{"formula": "PdAu₅Cu₈", "sg": "Cmmm", "xc": "DFT (r2SCAN)", "mean distance from Pd to its 13 nearest neighbours [Å]": 2.745}
{"formula": "Lu₃NiGa₂InGe₂", "sg": "Amm2", "xc": "DFT (r2SCAN)", "mean distance from In to its 12 nearest neighbours [Å]": 2.995}